At the DFT (r2SCAN) level, AlZrMoS5 (space group R3m) shows a density of 3.90 g/cm³, an energy above competing phases of 17 meV/atom, a cohesive energy of 5.04 eV/atom and a states at Fermi level of 0.16 per eV per atom.